{"compound": "MoO2(C2H5)Br adsorbed on the Mo (110) facet", "method": "rev-vdW-DF2", "remark": "this method missed its lab check", "ΔE_f (vs. Mo(s), HBr(g), CH4(g), H2O(g), H2(g)) [eV]": -3.27}
{"compound": "α-cristobalite SiO2(101) with 4.9 single silanols per nm²", "system": "reaction O-Mg(C5H5)* + H2O + H2O → O-Mg(OH)* + CpH + H2O (co-reactant's ligand exchange; following O-H* + MgCp2 → O-Mg(C5H5)* + CpH; the grafted Mg is bonded to one O and one OH of the surface), 1.63 nm² cell", "method": "r²SCAN+rVV10", "Bader atomic charge Q(Mg) of the reacting atom in the transition-state structure [e]": 1.75}
{"compound": "amorphous InGaZnO4 of low density (5.24 g/cm³)", "system": "O atom (bonded to 1 In, 1 Ga and 2 Zn; 3.83 Å from the defect) at interstitial H (charge -1; as a hydroxyl; nearest metals In at 2.6 Å, Zn at 2.6 Å, Ga at 3.0 Å, Ga at 3.0 Å and Ga at 3.1 Å)", "method": "r2SCAN", "remark": "not checked against measurements; a learned potential made the glass; metals trap two of the electrons, and in HSE06 such forms are almost never as stable as charge +1; without the cell's charged background, about 0.2 eV higher per unit of positive charge; with the core hole its sign may differ", "initial-state ΔBE(O 1s) vs. the O mean in the defect-free film [eV]": -0.09, "initial-state O 1s core-level binding energy shift relative to the same atom in the defect-free structure [eV]": 0.18}
{"compound": "dicobalt hexacarbonyl tert-butylacetylene adsorbed on Si(100)-(2×1), with one Cl on each dimer atom", "system": "adsorbed as the whole molecule, 0.42 per square nanometre", "method": "ωB97M-V//r²SCAN+rVV10", "remark": "not checked against measurements", "binding energy to the surface (negative if bound) [eV]": -0.72}
{"compound": "the reaction CHCNCH* → CHNC* + CH* on Ru(10-11)", "method": "RPBE//rev-vdW-DF2", "remark": "not checked against measurements", "reaction energy with each species adsorbed separately [eV]": -0.79}
{"compound": "wurtzite Al0.67Sc0.33N(0001) capacitor with B-terminated TiB2(0001) electrodes under short-circuit boundary conditions", "system": "8 cation layers thick, ordered alloy with zigzag minority-cation chains, AlB2-type TiB2 strained to match the film, abrupt interfaces, single domain", "method": "LDA on r²SCAN+rVV10 geometries", "remark": "the same calculation in HSE06 missed its lab check; the electrode is strained by up to 6.8%; an electrode reconstructed", "electron Schottky barrier height with polarization pointing away from the interface [eV]": 1.02, "electron injection barrier at the electrode to which the polarization points [eV]": 2.30, "hole SBH at the interface on the tail side of the polarization vector [eV]": 1.95, "Φ_p (P pointing toward the interface) [eV]": 0.67}
{"compound": "monoclinic HfO2", "system": "tin–oxygen defect pair (Sn_Hf–O_i), charge state -2", "method": "r2SCAN", "Bader effective charge of an individual O atom at a distance of 2.8 Å from the defect center [e]": -1.28, "Bader effective charge of an individual O atom at a distance of 3.1 Å from the defect center [e]": -1.27, "Bader effective charge of an individual O atom at a distance of 3.2 Å from the defect center [e]": -1.35, "Bader effective charge of an individual O atom at a distance of 3.3 Å from the defect center [e]": -1.34, "Bader effective charge of an individual O atom at a distance of 3.4 Å from the defect center [e]": -1.34, "Bader effective charge of an individual O atom at a distance of 3.6 Å from the defect center [e]": -1.34}
{"compound": "aqueous [WO2(OH)2(H2O)2]", "system": "distorted octahedral, singlet", "method": "ωB97M-V/SMD//B3LYP-D4 with no outer waters", "IAO partial charge of W [e]": 2.06, "mean IAO charge per oxido ligand [e]": -0.73, "mean q_IAO per OH ligand [e]": -0.44, "⟨q_IAO⟩ of the H₂O ligands [e]": 0.14, "maximum hydrogen IAO charge [e]": 0.435}